Relaxed structures from a DFT study of interstitial O near the interface of orthorhombic Hf0.5Zr0.5O2(100) on amorphous SiO2

They can include metastable forms and reference structures, such as a clean host or a free molecule. Learned potentials proposed many of the starting structures, and made any amorphous part.

A periodic cell (Hf25O175Si37Zr25, charge +1, net moment 1 μB), relaxed in r2SCAN:
262
Lattice="11.3069 0 0 0.0483 11.343 0 0 0 25.8547" pbc="T T T"
O 11.23 10.161 0.047
O 8.701 5.841 0.082
O 2.887 6.049 0.124
O 6.704 1.071 0.162
O 4.923 7.677 0.219
O 9.278 1.867 0.32
O 0.13 6.393 0.343
O 7.258 8.83 0.264
O 4.856 4.155 0.399
O 2.462 10.915 0.351
Zr 2.374 1.803 0.932
Zr 9.075 4.045 1.067
Hf 3.549 9.298 1.068
Zr 11.312 8.46 1.158
Hf 5.862 2.781 1.339
Hf 1.418 5.035 1.253
Zr 4.662 5.879 1.29
Zr 6.812 10.703 1.271
Hf 10.453 0.537 1.403
Hf 8.221 7.395 1.414
O 10.968 3.842 1.715
O 8.777 10.715 1.738
O 4.211 1.599 1.778
O 6.592 6.208 1.85
O 1.872 8.341 1.84
O 0.888 1.059 2.443
O 7.636 3.311 2.435
O 5.304 10.053 2.4
O 2.006 3.341 2.509
O 9.913 7.885 2.535
O 3.078 5.528 2.55
O 6.448 1.011 2.746
O 8.846 5.596 2.651
O 4.167 7.854 2.672
O 11.038 10.165 2.653
O 9.766 1.672 3.039
O 5.247 4.078 2.984
O 0.706 6.171 2.994
O 7.49 8.647 2.984
O 2.985 10.68 2.992
Zr 4.568 0.487 3.617
Zr 0.21 2.829 3.61
Zr 7.035 5.119 3.689
Zr 2.43 7.356 3.687
Zr 9.268 9.677 3.716
Hf 7.925 1.796 4.03
Hf 3.432 4.051 4.042
Hf 10.278 6.295 4.045
Hf 5.652 8.586 3.975
Hf 1.23 10.876 3.975
O 3.511 1.988 4.465
O 10.327 4.231 4.5
O 5.81 6.532 4.476
O 1.245 8.799 4.488
O 8.102 11.094 4.511
O 0.491 1.286 5.014
O 5.057 10.334 5.029
O 7.282 3.546 5.058
O 2.776 5.798 5.086
O 9.564 8.081 5.051
O 1.67 3.547 5.243
O 6.19 1.284 5.344
O 8.466 5.815 5.255
O 3.93 8.085 5.267
O 10.717 10.379 5.261
O 9.168 2.009 5.735
O 4.684 4.244 5.716
O 0.193 6.524 5.721
O 6.954 8.805 5.674
O 2.474 11.085 5.686
Zr 2.297 1.799 6.303
Zr 9.094 4.07 6.328
Zr 4.57 6.347 6.311
Zr 0.064 8.631 6.295
Zr 6.848 10.881 6.306
Hf 10.354 0.629 6.623
Hf 8.111 7.423 6.616
Hf 3.641 9.69 6.628
Hf 5.848 2.867 6.684
Hf 1.354 5.126 6.669
O 6.423 6.227 7.111
O 1.92 8.562 7.121
O 4.129 1.732 7.189
O 10.942 3.979 7.162
O 8.678 10.829 7.166
O 0.817 1.125 7.598
O 9.887 7.951 7.644
O 7.616 3.429 7.726
O 3.133 5.659 7.686
O 5.398 10.236 7.669
O 11.027 10.219 7.833
O 8.768 5.688 7.864
O 4.271 7.982 7.865
O 6.521 1.159 7.994
O 1.983 3.393 7.951
O 0.745 6.263 8.348
O 7.504 8.566 8.326
O 9.754 1.759 8.413
O 5.226 3.952 8.427
O 3.052 10.821 8.37
Zr 6.933 5.221 8.942
Zr 2.498 7.436 8.898
Zr 9.206 9.744 8.91
Zr 4.743 0.645 8.991
Zr 0.168 2.892 8.975
Hf 10.206 6.425 9.2
Hf 1.21 10.832 9.162
Hf 5.692 8.711 9.31
Hf 7.927 1.931 9.377
Hf 3.415 4.038 9.376
O 1.197 8.774 9.647
O 5.688 6.616 9.685
O 10.297 4.363 9.826
O 3.519 1.974 9.997
O 8.273 11.283 9.968
O 0.617 1.221 10.121
O 9.599 8.164 10.24
O 2.72 5.831 10.265
O 5.137 10.468 10.278
O 7.293 3.709 10.428
O 8.403 5.988 10.42
O 10.705 10.392 10.375
O 3.884 8.211 10.543
O 1.595 3.552 10.645
O 6.18 1.461 10.654
O 7.021 8.964 10.94
O 11.305 6.558 11.029
O 4.655 4.306 11.063
O 2.249 10.845 11.129
O 9.164 2.216 11.152
Zr 2.172 1.559 11.543
Zr 9.032 4.296 11.523
Zr 4.444 6.416 11.468
Zr 0.137 8.68 11.467
Hf 10.005 0.426 11.689
Zr 6.736 10.97 11.715
Hf 1.227 5.282 11.879
Hf 8.237 7.578 11.855
Hf 5.895 3.057 12.148
O 6.378 6.409 12.163
O 1.838 8.236 12.289
Hf 3.358 9.525 12.332
O 10.863 4.01 12.522
O 0.27 1.499 12.628
O 8.469 11.126 12.603
O 3.004 5.825 12.858
O 9.889 8.21 12.896
O 3.475 0.995 12.981
O 8.773 5.833 13.016
O 10.987 10.349 12.959
O 5.172 10.401 13.123
O 6.085 1.282 13.173
O 7.443 3.836 13.248
O 4.608 7.779 13.188
O 1.887 3.294 13.292
Si 0.272 2.892 13.431
O 7.284 8.328 13.533
O 4.523 3.438 13.598
Si 6.101 7.277 13.581
Si 4.791 0.516 13.821
O 0.791 5.875 13.794
Si 10.338 9.304 14.037
Si 7.802 5.183 14.172
O 2.694 9.883 14.18
Si 3.153 3.524 14.415
Si 2.269 6.143 14.351
O 6.476 6.06 14.626
O 0.306 8.729 14.829
O 11.003 2.704 14.875
O 9.204 9.634 15.138
O 2.879 4.904 15.202
O 2.539 7.466 15.211
Si 1.872 8.95 15.199
O 4.743 0.676 15.444
O 2.85 2.359 15.498
O 8.675 4.999 15.51
O 0.344 0.305 15.966
Si 11.047 1.78 16.202
Si 4.086 1.841 16.404
O 9.503 7.377 16.449
O 9.499 1.594 16.619
O 5.053 3.155 16.556
Si 9.212 8.969 16.635
Si 9.4 5.791 16.741
O 1.786 9.579 16.708
O 10.801 5.036 17.045
Si 0.544 10.521 17.151
O 0.549 2.65 17.297
O 7.489 3.091 17.368
O 7.79 9.181 17.428
O 10.453 9.702 17.401
Si 6.023 3.598 17.777
O 3.647 1.423 17.913
Si 8.704 2.192 17.89
Si 11.1 3.834 18.106
O 8.629 5.59 18.131
O 6.08 5.181 18.151
O 0.8 0.035 18.494
O 8.097 0.956 18.718
O 9.757 3.122 18.714
Si 7.096 8.944 18.902
Si 7.32 5.831 19.012
O 5.526 2.786 19.083
O 5.487 9.122 19.19
O 0.721 4.363 19.29
O 7.302 7.403 19.298
Si 4.223 1.879 19.383
O 1.34 6.949 19.642
O 7.843 9.956 19.919
Si 8.471 0.072 20.011
O 0.575 9.404 20.044
Si 0.337 10.983 19.977
O 4.688 0.563 20.173
O 10.096 11.288 20.151
Si 1.197 5.483 20.318
O 3.263 2.68 20.44
O 7.437 5.079 20.431
O 3.112 8.794 20.419
Si 1.582 8.277 20.544
Si 4.719 8.845 20.611
O 2.648 5.147 20.917
O 1.055 0.452 21.128
O 7.969 0.876 21.294
O 5.067 4.344 21.284
O 5.214 7.476 21.337
Si 3.538 3.936 21.466
O 0.179 5.582 21.58
Si 6.581 4.624 21.718
O 5.109 9.968 21.722
Si 4.701 0.191 21.752
O 1.099 7.969 22.068
O 7.254 3.28 22.288
O 3.285 0.418 22.441
Si 7.246 1.683 22.449
Si 1.709 0.65 22.576
O 5.744 1.106 22.581
Si 0.452 6.647 22.77
O 6.5 5.791 22.851
Si 5.471 7.045 22.875
O 3.283 3.751 23.068
O 1.386 2.114 23.187
O 4.076 6.731 23.625
O 10.389 6.827 23.618
O 1.223 10.886 23.654
O 8.095 1.404 23.807
O 1.579 6.24 23.843
O 6.185 8.228 23.751
O 10.817 3.911 23.969
Si 2.438 2.908 24.168
Si 2.802 6.973 24.616
O 10.18 4.547 24.926
O 3.286 1.804 24.988
Si 10.096 6.433 25.168
O 2.591 8.483 25.161
Si 5.881 8.691 25.247
Si 1.14 11.027 25.241
Si 7.912 1.912 25.297
O 1.799 3.618 25.563
O 5.205 10.113 25.635
O 7.401 3.401 25.677
O 0.555 1.147 25.763
O 9.687 7.963 25.8

A periodic cell (Hf25O175Si37Zr25, charge +2), relaxed in r2SCAN:
262
Lattice="11.3069 0 0 0.0483 11.343 0 0 0 25.8547" pbc="T T T"
O 2.905 6.064 0.133
O 11.273 10.159 0.077
O 6.677 1.093 0.158
O 4.937 7.683 0.222
O 9.258 1.821 0.322
O 0.185 6.475 0.294
O 7.264 8.817 0.277
O 2.494 10.95 0.345
O 4.85 4.158 0.388
Zr 2.376 1.822 0.937
Zr 9.09 3.999 1.104
Hf 3.589 9.33 1.078
Zr 0.058 8.504 1.248
Hf 5.857 2.791 1.335
Hf 1.435 5.074 1.263
Zr 4.677 5.883 1.29
Zr 6.829 10.721 1.258
Hf 10.459 0.53 1.415
Hf 8.226 7.379 1.432
O 10.992 3.871 1.675
O 4.213 1.608 1.771
O 6.647 6.144 1.763
O 8.784 10.704 1.752
O 1.916 8.379 1.859
O 0.903 1.061 2.445
O 7.642 3.311 2.436
O 5.347 10.055 2.406
O 2.015 3.36 2.488
O 9.926 7.876 2.545
O 3.093 5.54 2.556
O 8.87 5.594 2.616
O 6.456 1.023 2.736
O 4.197 7.858 2.667
O 11.047 10.169 2.674
O 9.778 1.704 3.017
O 5.259 4.089 2.973
O 0.716 6.213 2.956
O 7.514 8.571 2.975
O 3.013 10.684 2.986
Zr 4.592 0.495 3.627
Zr 0.236 2.826 3.619
Zr 7.053 5.114 3.69
Zr 2.47 7.366 3.705
Zr 9.276 9.667 3.74
Hf 7.935 1.795 4.034
Hf 3.451 4.056 4.047
Hf 10.297 6.296 4.049
Hf 5.67 8.589 3.986
Hf 1.261 10.88 3.99
O 5.824 6.525 4.443
O 3.522 1.994 4.456
O 10.347 4.233 4.475
O 1.267 8.805 4.484
O 8.105 11.089 4.495
O 0.505 1.29 5.011
O 7.294 3.549 5.048
O 5.069 10.338 5.032
O 2.791 5.802 5.086
O 9.583 8.077 5.057
O 1.685 3.551 5.232
O 8.487 5.813 5.237
O 6.204 1.286 5.336
O 3.955 8.084 5.263
O 10.732 10.379 5.261
O 9.182 2.006 5.721
O 4.699 4.243 5.708
O 0.217 6.524 5.704
O 6.981 8.807 5.658
O 2.492 11.091 5.684
Zr 2.312 1.806 6.312
Zr 9.107 4.068 6.331
Zr 4.585 6.344 6.321
Zr 0.08 8.634 6.305
Zr 6.859 10.885 6.315
Hf 10.365 0.631 6.634
Hf 8.128 7.421 6.622
Hf 3.656 9.693 6.639
Hf 5.859 2.867 6.69
Hf 1.369 5.128 6.675
O 10.956 3.977 7.148
O 6.441 6.223 7.094
O 1.937 8.562 7.115
O 4.143 1.729 7.183
O 8.691 10.827 7.157
O 0.835 1.124 7.596
O 9.906 7.948 7.642
O 7.632 3.428 7.717
O 3.15 5.66 7.684
O 5.415 10.234 7.67
O 11.039 10.22 7.834
O 1.996 3.395 7.942
O 8.783 5.688 7.854
O 4.286 7.982 7.858
O 6.534 1.159 7.986
O 0.758 6.263 8.339
O 7.517 8.562 8.314
O 9.767 1.76 8.402
O 5.239 3.95 8.419
O 3.066 10.819 8.367
Zr 6.948 5.219 8.945
Zr 2.514 7.438 8.904
Zr 9.217 9.742 8.916
Zr 4.759 0.644 9
Zr 0.183 2.892 8.978
Hf 10.22 6.423 9.203
Hf 1.224 10.829 9.17
Hf 5.706 8.708 9.314
Hf 7.941 1.928 9.38
Hf 3.428 4.035 9.382
O 1.207 8.771 9.642
O 5.701 6.612 9.675
O 10.307 4.36 9.817
O 3.528 1.972 9.992
O 8.281 11.28 9.956
O 0.622 1.222 10.12
O 9.611 8.162 10.236
O 2.73 5.83 10.263
O 5.148 10.466 10.277
O 7.304 3.708 10.421
O 8.416 5.985 10.415
O 10.716 10.39 10.377
O 3.898 8.209 10.534
O 6.191 1.458 10.648
O 1.607 3.552 10.636
O 7.04 8.964 10.928
O 11.317 6.555 11.025
O 9.177 2.213 11.145
O 4.667 4.306 11.058
O 2.257 10.845 11.127
Zr 2.182 1.559 11.546
Zr 9.042 4.294 11.524
Zr 4.453 6.416 11.47
Zr 0.148 8.677 11.471
Hf 10.024 0.426 11.695
Zr 6.747 10.966 11.717
Hf 1.238 5.281 11.883
Hf 8.249 7.576 11.856
Hf 5.905 3.056 12.153
O 6.387 6.414 12.157
O 1.852 8.232 12.283
Hf 3.367 9.526 12.341
O 10.873 4.009 12.517
O 0.284 1.499 12.632
O 8.482 11.126 12.595
O 3.016 5.826 12.858
O 9.899 8.21 12.895
O 3.488 0.991 12.972
O 8.782 5.833 13.011
O 10.997 10.346 12.961
O 5.185 10.399 13.122
O 6.097 1.281 13.17
O 7.454 3.839 13.244
O 4.617 7.783 13.183
O 1.896 3.3 13.281
Si 0.282 2.894 13.433
O 7.293 8.335 13.523
O 4.53 3.437 13.592
Si 6.11 7.282 13.577
Si 4.803 0.515 13.819
O 0.802 5.877 13.791
Si 10.346 9.303 14.042
Si 7.812 5.186 14.171
O 2.698 9.884 14.18
Si 3.16 3.527 14.41
Si 2.28 6.146 14.353
O 6.487 6.064 14.62
O 0.314 8.725 14.83
O 11.014 2.711 14.877
O 9.21 9.634 15.14
O 2.888 4.904 15.201
O 2.549 7.469 15.212
Si 1.878 8.951 15.205
O 4.747 0.677 15.439
O 2.845 2.353 15.48
O 8.685 5.004 15.508
O 0.344 0.31 15.969
Si 11.044 1.783 16.204
Si 4.079 1.84 16.391
O 5.036 3.16 16.546
O 9.509 7.382 16.453
O 9.492 1.597 16.608
Si 9.215 8.973 16.64
Si 9.4 5.797 16.744
O 1.789 9.583 16.711
O 10.797 5.039 17.061
Si 0.547 10.526 17.153
O 0.538 2.649 17.308
O 7.474 3.098 17.347
O 7.791 9.181 17.435
O 10.456 9.708 17.405
Si 6.01 3.602 17.764
O 3.632 1.422 17.896
Si 8.683 2.191 17.871
Si 11.079 3.828 18.115
O 6.066 5.182 18.147
O 8.616 5.599 18.128
O 0.809 0.036 18.499
O 8.061 0.956 18.693
O 9.731 3.116 18.71
Si 7.085 8.947 18.904
Si 7.305 5.834 19.005
O 5.514 2.785 19.07
O 5.477 9.144 19.197
O 0.684 4.349 19.319
O 7.275 7.405 19.302
Si 4.202 1.887 19.36
O 1.256 6.955 19.647
O 7.83 9.96 19.924
Si 8.444 0.084 19.991
Si 0.311 11.005 19.973
O 0.544 9.427 20.072
O 10.071 11.318 20.122
O 4.646 0.573 20.166
Si 1.187 5.481 20.314
O 3.239 2.704 20.404
O 7.43 5.072 20.422
O 3.088 8.77 20.377
Si 1.554 8.287 20.525
Si 4.69 8.86 20.604
O 2.671 5.186 20.858
O 1 0.486 21.141
O 7.945 0.894 21.275
O 5.066 4.33 21.299
O 5.206 7.502 21.338
Si 3.525 3.956 21.426
O 0.225 5.544 21.634
Si 4.649 0.22 21.746
Si 6.582 4.625 21.714
O 5.013 9.987 21.736
O 1.102 7.983 22.067
O 7.259 3.288 22.307
O 3.243 0.517 22.441
Si 7.219 1.683 22.436
Si 1.66 0.685 22.58
O 5.713 1.121 22.565
O 6.51 5.805 22.836
Si 0.502 6.657 22.77
Si 5.484 7.062 22.867
O 3.213 3.771 23.02
O 1.3 2.143 23.225
O 4.101 6.742 23.636
O 10.418 6.79 23.623
O 6.206 8.239 23.75
O 1.216 10.905 23.662
O 8.053 1.371 23.801
O 10.284 3.322 23.818
O 1.611 6.265 23.856
Si 2.403 2.95 24.153
Si 2.836 6.999 24.629
O 10.408 4.027 24.8
O 3.269 1.871 24.982
Si 10.162 6.68 25.195
O 2.624 8.508 25.174
Si 5.897 8.691 25.246
Si 7.9 1.904 25.284
Si 1.16 11.039 25.251
O 1.73 3.665 25.522
O 5.228 10.12 25.635
O 7.443 3.414 25.665
O 0.554 1.156 25.77
O 8.964 5.739 25.8
O 9.669 8.086 25.838

A periodic cell (Hf25O175Si37Zr25, charge +2), relaxed in r2SCAN:
262
Lattice="11.3069 0 0 0.0483 11.343 0 0 0 25.8547" pbc="T T T"
O 6.628 1.083 0.138
O 2.895 6.063 0.134
O 11.258 10.182 0.079
O 4.932 7.676 0.225
O 0.2 6.536 0.314
O 7.254 8.818 0.283
O 2.482 10.966 0.342
O 9.191 1.769 0.373
O 4.829 4.157 0.395
Zr 2.364 1.817 0.948
Zr 9.072 4.01 1.079
Hf 3.58 9.335 1.079
Hf 5.843 2.792 1.338
Hf 1.414 5.103 1.275
Zr 4.669 5.883 1.294
Zr 0.047 8.53 1.251
Zr 6.818 10.723 1.256
Hf 10.444 0.527 1.425
Hf 8.226 7.376 1.425
O 10.98 3.874 1.645
O 4.2 1.601 1.773
O 6.643 6.138 1.756
O 8.772 10.687 1.766
O 1.905 8.384 1.864
O 0.896 1.063 2.448
O 7.631 3.314 2.436
O 5.342 10.058 2.408
O 2.006 3.367 2.466
O 9.922 7.877 2.546
O 3.081 5.548 2.56
O 8.862 5.596 2.619
O 6.449 1.027 2.731
O 4.189 7.864 2.667
O 11.035 10.177 2.684
O 9.774 1.701 3.031
O 5.247 4.092 2.973
O 0.708 6.2 2.964
O 7.506 8.558 2.983
O 3.004 10.686 2.987
Zr 4.586 0.496 3.63
Zr 0.224 2.829 3.616
Zr 7.049 5.115 3.685
Zr 2.465 7.373 3.709
Zr 9.258 9.666 3.744
Hf 7.925 1.8 4.031
Hf 3.441 4.059 4.046
Hf 5.666 8.588 3.986
Hf 1.253 10.883 3.994
Hf 10.282 6.298 4.051
O 5.812 6.524 4.441
O 3.508 1.996 4.45
O 10.335 4.231 4.471
O 1.258 8.807 4.486
O 8.091 11.091 4.496
O 0.495 1.296 5.011
O 7.283 3.551 5.048
O 5.06 10.338 5.033
O 2.782 5.806 5.088
O 9.573 8.077 5.061
O 1.673 3.556 5.224
O 8.478 5.813 5.238
O 6.189 1.288 5.33
O 3.946 8.085 5.263
O 10.722 10.38 5.264
O 9.167 2.006 5.725
O 4.685 4.242 5.708
O 0.206 6.524 5.704
O 6.972 8.808 5.661
O 2.484 11.094 5.685
Zr 2.302 1.81 6.31
Zr 9.097 4.068 6.331
Zr 4.576 6.345 6.321
Zr 0.07 8.635 6.306
Zr 6.849 10.889 6.314
Hf 10.355 0.632 6.634
Hf 8.119 7.422 6.623
Hf 3.648 9.694 6.64
Hf 5.85 2.868 6.689
Hf 1.359 5.13 6.673
O 10.947 3.977 7.146
O 6.432 6.221 7.093
O 1.929 8.562 7.115
O 4.134 1.729 7.18
O 8.681 10.826 7.157
O 0.826 1.125 7.595
O 9.897 7.948 7.643
O 7.622 3.428 7.717
O 3.142 5.661 7.683
O 5.408 10.234 7.67
O 11.03 10.221 7.835
O 1.988 3.395 7.939
O 8.774 5.687 7.854
O 4.278 7.982 7.857
O 6.525 1.16 7.982
O 0.75 6.262 8.338
O 7.508 8.559 8.315
O 9.758 1.76 8.403
O 5.229 3.95 8.418
O 3.058 10.818 8.367
Zr 6.939 5.218 8.944
Zr 2.506 7.437 8.903
Zr 9.208 9.741 8.916
Zr 4.751 0.645 8.998
Zr 0.175 2.892 8.977
Hf 10.211 6.422 9.203
Hf 1.215 10.83 9.169
Hf 5.698 8.708 9.313
Hf 7.932 1.929 9.379
Hf 3.419 4.035 9.381
O 1.198 8.772 9.64
O 5.692 6.611 9.674
O 10.299 4.359 9.815
O 3.518 1.971 9.989
O 8.27 11.28 9.954
O 0.614 1.222 10.119
O 9.604 8.162 10.236
O 2.722 5.83 10.262
O 5.139 10.466 10.276
O 7.297 3.708 10.42
O 8.408 5.985 10.414
O 10.707 10.39 10.375
O 3.89 8.208 10.533
O 6.181 1.459 10.644
O 1.6 3.552 10.635
O 7.031 8.963 10.927
O 11.309 6.554 11.023
O 9.168 2.212 11.144
O 4.659 4.304 11.056
O 2.248 10.844 11.125
Zr 2.174 1.558 11.545
Zr 9.034 4.293 11.522
Zr 4.445 6.415 11.469
Zr 0.141 8.677 11.469
Hf 10.018 0.425 11.694
Zr 6.741 10.966 11.714
Hf 1.231 5.281 11.882
Hf 8.242 7.575 11.855
Hf 5.897 3.055 12.152
O 6.38 6.411 12.156
O 1.846 8.229 12.278
Hf 3.361 9.525 12.337
O 10.867 4.008 12.514
O 0.277 1.498 12.63
O 8.475 11.123 12.593
O 3.01 5.823 12.858
O 9.893 8.208 12.893
O 3.483 0.988 12.969
O 8.775 5.831 13.009
O 10.992 10.344 12.958
O 5.179 10.397 13.118
O 6.09 1.279 13.166
O 7.447 3.837 13.242
O 4.61 7.781 13.181
O 1.89 3.296 13.283
Si 0.275 2.894 13.431
O 7.286 8.331 13.522
O 4.524 3.434 13.592
Si 6.103 7.279 13.576
Si 4.797 0.512 13.816
O 0.796 5.875 13.791
Si 10.341 9.301 14.039
Si 7.806 5.184 14.17
O 2.693 9.881 14.176
Si 3.154 3.522 14.412
Si 2.274 6.141 14.353
O 6.48 6.061 14.619
O 0.309 8.723 14.826
O 11.002 2.712 14.873
O 9.204 9.632 15.134
O 2.881 4.899 15.201
O 2.545 7.466 15.209
Si 1.874 8.947 15.2
O 4.744 0.671 15.436
O 2.844 2.348 15.483
O 8.681 5.002 15.505
O 0.343 0.309 15.953
Si 11.041 1.78 16.197
Si 4.078 1.833 16.392
O 9.506 7.381 16.45
O 5.035 3.153 16.548
O 9.492 1.587 16.607
Si 9.211 8.972 16.635
Si 9.398 5.796 16.74
O 1.786 9.582 16.704
O 10.796 5.039 17.054
Si 0.543 10.528 17.139
O 0.537 2.649 17.298
O 7.474 3.085 17.345
O 7.789 9.181 17.432
O 10.452 9.711 17.396
Si 6.011 3.591 17.765
O 3.638 1.407 17.897
Si 8.686 2.183 17.872
Si 11.079 3.826 18.108
O 6.067 5.171 18.148
O 8.616 5.594 18.123
O 0.802 0.047 18.48
O 8.074 0.949 18.702
O 9.732 3.114 18.704
Si 7.091 8.945 18.904
Si 7.307 5.828 19.002
O 5.519 2.771 19.071
O 5.485 9.144 19.201
O 0.68 4.346 19.315
O 7.276 7.4 19.295
Si 4.207 1.874 19.361
O 1.264 6.949 19.631
O 7.849 9.95 19.923
Si 8.461 0.075 19.997
O 0.55 9.412 20.016
Si 0.325 10.994 19.954
O 10.09 11.318 20.137
O 4.649 0.566 20.178
Si 1.19 5.48 20.304
O 3.24 2.697 20.395
O 7.434 5.072 20.422
O 3.093 8.768 20.378
Si 1.556 8.284 20.505
Si 4.696 8.853 20.605
O 2.678 5.186 20.834
O 1.054 0.435 21.12
O 7.961 0.879 21.284
O 5.069 4.327 21.288
O 5.207 7.492 21.34
Si 3.527 3.955 21.406
O 0.235 5.552 21.629
Si 6.583 4.62 21.71
O 5.03 9.974 21.738
Si 4.667 0.207 21.758
O 1.083 8.001 22.044
O 7.257 3.28 22.295
Si 7.236 1.68 22.438
O 3.267 0.493 22.472
Si 1.68 0.659 22.569
O 5.734 1.105 22.575
O 6.508 5.795 22.836
Si 0.504 6.672 22.76
Si 5.488 7.055 22.869
O 3.202 3.78 22.997
O 1.308 2.115 23.186
O 4.105 6.741 23.643
O 10.424 6.788 23.628
O 1.213 10.898 23.663
O 8.075 1.388 23.805
O 1.616 6.298 23.847
O 6.209 8.232 23.754
Si 2.374 2.95 24.106
O 11.075 4.282 24.528
Si 2.842 7.008 24.634
O 10.123 3.546 24.787
O 3.253 1.93 24.999
Si 10.174 6.696 25.206
O 2.634 8.517 25.181
Si 5.89 8.686 25.248
Si 1.144 11.059 25.248
Si 7.865 1.889 25.292
O 1.683 3.695 25.459
O 5.216 10.113 25.635
O 7.412 3.401 25.671
O 0.54 1.176 25.772
O 8.977 5.761 25.817
O 9.666 8.107 25.832
